First-principles data

rev-vdW-DF2 predicts that adsorbed TDMAHf on an adsorbate-free ZrN(100) surface (undissociated, 0.73 molecules/nm²) has a shortest Hf-N bond length between adsorbate and surface of 2.35 Å.

rev-vdW-DF2 predicts that Hf(cyclo[CCHCHCHCH])Cp(NH) adsorbed on Hf/N-terminated HfN(100) has a minimum adsorbate–surface Hf–N distance of 2.20 Å, a nearest-neighbor distance from adsorbate Hf to surface Hf of 3.06 Å, a minimum adsorbate–surface C–Hf distance of 2.36 Å, a minimum adsorbate–surface N–Hf distance of 2.11 Å, a largest Hf-C bond length inside the adsorbate of 2.55 Å and a max. C-C bond length (adsorbate) of 1.46 Å.